Computed values

r²SCAN gives Ga in Cu a dγ_SF/dc of -4.34 mJ/m² per at.%, a stacking-fault energy γ_SF of the unalloyed metal of 51.1 mJ/m² and a volume change per solute atom of 2.93 Å3.
r²SCAN predicts that Ru in Cu has a dγ_SF/dc of 1.54 mJ/m² per at.%, a stacking-fault energy γ_SF of the unalloyed metal of 51.1 mJ/m² and a volume change per solute atom of 3.06 Å3.
r²SCAN gives Cu with Ag in solid solution a dγ_SF/dc of -1.00 mJ/m² per at.%, a stacking-fault energy γ_SF of the unalloyed metal of 51.1 mJ/m² and a volume change per solute atom of 6.21 Å3.